DFT results

Q: What does r2SCAN with half a core hole give for an O atom (neighbours Ga at 1.82 Å (which has 3 O), Ga at 1.89 Å (5 O), In at 2.10 Å (6 O); 2.7 Å from the defect) at an O vacancy (charge 0; the missing O was bonded to 3 Ga; nearest metals Ga at 1.4 Å, Ga at 1.6 Å, Ga at 2.3 Å, In at 3.2 Å and In at 3.7 Å) in amorphous oxide of In and Ga in the atomic ratio 1:2 (1 eV broadening, energy scale calibrated to ZnO's measured peak) (remark: such values missed their lab check; a learned potential made the glass; includes a lasting rearrangement of the glass)?
A: The rising-edge energy at 0.25 Mb in the O K-edge absorption spectrum is 532.01 eV, the spectral centroid E$_{c}$ of the oxygen K-edge absorption in the range 528 to 548 eV is 539.44 eV and the energy of the sole O K-edge XANES peak is 539.6 eV.

Q: What does DFT (r2SCAN) give for diffusion of interstitial Al in trinickel silicide (Ni$_{3}$Si) [No. 221] (remark: not checked against measurements; a lower, disordered structure isn't counted)?
A: The in-plane migration barrier, (100) plane is 1.14 eV, the migration barrier in all three dimensions is 1.21 eV and the transition-state solution energy of Al, highest saddle, vs. elemental bulk Al is 4.15 eV.

Q: What does DFT (r2SCAN) give for an ordered alloy with Al on 1 of 8 In sites in InP [F-43m] (neutral In7AlP8 cell of symmetry F-43m, in shear on (111) along [11-2], other stresses relaxed)?
A: The strain normal to the shear plane at 42% shear strain is -2.4 % and the strain normal to the shear plane at 45.5% shear strain is -2.8 %.

Q: What does LAK on r2SCAN geometries give for In2O3 (Ia-3) with La on 1.56% of the In sites (4.8×10²⁰ cm⁻³) (periodic array of neutral dopants, site beside 6 O, at the undoped r2SCAN lattice, site symmetry 2, no spin-orbit coupling) (remark: not checked against measurements; another form is close in energy, and other methods may prefer it)?
A: The VBM energy of the doped crystal relative to the pristine VBM, after alignment at the host cores is -0.009 eV, the unfolded spectral weight of the valence band maximum is 98 %, the La character of the VBM is 1.3 %, the conduction-band shift ΔE$_{c}$ relative to the undoped crystal, aligned at the host cores is 0.057 eV, the unfolded spectral weight of the conduction band minimum is 97 % and the proportion of the CBM wavefunction residing on La is 0.1 %.

Q: What does DD-RSH-CAM give for a W-for-Si substitution in zircon-type ZrSiO$_{4}$?
A: The full width at half maximum of the emission band at 300 K for hole capture at charge +1 is 0.84 eV.

Task: estimate the optB88-vdW//rev-vdW-DF2 result for the reaction Ni(acac)2* → Ni(acac)* + acac* on Ni/Si-terminated NiSi(010) (axes b < a < c) (acac: acetylacetonate) (remark: the same calculation in rev-vdW-DF2 missed its lab check; the surface itself rearranges; the barrier may be far too high, as the path may not begin at the reactant's lowest pose).
Answer: energy barrier for the surface reaction from the adsorbed initial state 0.47 eV and E$_{TS}$ − E(gas-phase reactant) -3.27 eV

Task: estimate the DFT (r2SCAN) result for a pair made of a Nb-for-Zr substitution and a Cl-for-O substitution in monoclinic zirconium(IV) oxide (in its lowest form at each charge) (remark: not checked against measurements).
Answer: ΔV$_{rel}$ (q = +1, E$_{F}$ = E$_{V}$) -0.6 Å^3 and trace of the relaxation volume tensor for q = +1, E$_{F}$ at the CBM -0.5 Å^3

Task: estimate the r2SCAN+rVV10 result for the band of the umbrella of CH3 bonded to N (mixed with the antisymmetric deformation of CH3 bonded to Si; 2 modes per cell) at the reacting site after the step SiMe3* → SiMe2* + Me* (earlier: SiMe3(NMe2) dissociates at its bond to NMe2) on uncovered (111) face of iridium (1.0 nm² cell) (remark: the product may have lower forms).
Answer: relative contribution of the named vibration to the band 58 %